Simulation summary

At the DFT (PBEsol) level, the Hf₂Co₃Si₄(001) surface in P2₁/c, no. 14 (4.8 Å thick layer) shows a surface energy of 2.50 J/m2.